At the r2SCAN+rVV10 level, Ba2Bi [I4/mmm] shows an enthalpy of formation of -1.01 eV per atom.

According to DFT-r2SCAN, PtPd6Ta [I4/mmm] has an enthalpy of formation of -0.37 eV per atom.

At the DFT-r2SCAN level, ZnIrNb2 [Pmmm] shows an enthalpy of formation of -0.37 eV per atom.

At the DFT-r2SCAN level, Ir4La8Ba [C2/m] shows an enthalpy of formation of -0.63 eV per atom.

According to r2SCAN+rVV10, RhCuBr6 [C2/m] has an enthalpy of formation of -0.37 eV per atom.

At the r2SCAN+rVV10 level, Ta4ZnTe4Se4 [F-43m] shows an enthalpy of formation of -0.70 eV per atom.

At the DFT-r2SCAN level, Ag7MgF12 [R-3] shows an enthalpy of formation of -1.54 eV per atom.

At the DFT-r2SCAN level, Ti20Se19 [P1] shows an enthalpy of formation of -1.19 eV per atom.

According to DFT-r2SCAN, Pb2Pu [I41/amd] has an enthalpy of formation of -0.38 eV per atom.

At the DFT-r2SCAN level, Al2NiTa3N [Fd-3m] shows an enthalpy of formation of -0.79 eV per atom.

At the DFT-r2SCAN level, RuLiO2 [Pnnm] shows an enthalpy of formation of -1.42 eV per atom.

At the r2SCAN+rVV10 level, SbPoBr [P3m1] shows an enthalpy of formation of -0.35 eV per atom.

At the r2SCAN+rVV10 level, SnKCsI4 [I4mm] shows an enthalpy of formation of -1.17 eV per atom.

According to r2SCAN+rVV10, SeI2Br6 [C2/c] has an enthalpy of formation of -0.05 eV per atom.

At the r2SCAN+U level, SnCr2Li2O6 [Cmce] shows an enthalpy of formation of -2.18 eV per atom.

According to DFT-r2SCAN, HgK3Rb3F8 [R-3m] has an enthalpy of formation of -2.66 eV per atom.

At the r2SCAN+rVV10 level, C14H13CuN5O2 [P-1] shows an enthalpy of formation of -0.04 eV per atom.

According to DFT-r2SCAN, CaBa8B6N12 [Pm-3m] has an enthalpy of formation of -1.24 eV per atom.

According to DFT-r2SCAN, Co8MnHf3 [R3m] has an enthalpy of formation of -0.27 eV per atom.

At the DFT-r2SCAN level, V6Ge2B [P-62m] shows an enthalpy of formation of -0.47 eV per atom.

At the r2SCAN+rVV10 level, Th2BaP3 [P63/mmc] shows an enthalpy of formation of -1.63 eV per atom.

At the r2SCAN+U level, Sr6Co4O13 [C2/m] shows an enthalpy of formation of -2.20 eV per atom.

At the r2SCAN+rVV10 level, Ag4BaBr6 [I-42m] shows an enthalpy of formation of -0.95 eV per atom.

According to r2SCAN+U, CoP2O7 [P21] has an enthalpy of formation of -1.88 eV per atom.